Calculated properties

| formula | symmetry | system | method | result |
|---|---|---|---|---|
| PV$_2$ | Pnma | - | DFT (r2SCAN) | rms displacement at 298 K (V, a) 0.063 Å; rms displacement at 298 K (V, b) 0.065 Å; rms displacement at 298 K (V, c) 0.063 Å; rms displacement at 298 K (P, a) 0.063 Å; rms displacement at 298 K (P, b) 0.058 Å; rms displacement at 298 K (P, c) 0.064 Å |
| MnGa2WO8 | Cmmm | - | r²SCAN+U | highest phonon frequency 876 cm-1; mean phonon frequency 400 cm-1; Debye temperature of the mean phonon frequency 767 K; widest phonon gap 0 cm-1; zero point energy 74.3 meV/atom; isochoric specific heat at 298 K 0.429 J/(g K) |
| NaHoNiWO6 | P21 | - | r²SCAN+U | vibrational free energy (50 K) 65 meV/atom; vibrational free energy (100 K) 63 meV/atom; vibrational free energy (200 K) 53 meV/atom; vibrational free energy (298 K) 36 meV/atom; vibrational free energy (600 K) -53 meV/atom; vibrational free energy (1000 K) -226 meV/atom |
| Mg$_2$O$_3$Zn | P-3m1 | hole transport | HSE06+SOC | highest power factor over relaxation time (300 K) 16 ×10¹⁰ W/(m K² s); highest power factor over relaxation time (600 K) 51 ×10¹⁰ W/(m K² s); highest power factor over relaxation time (900 K) 80 ×10¹⁰ W/(m K² s) |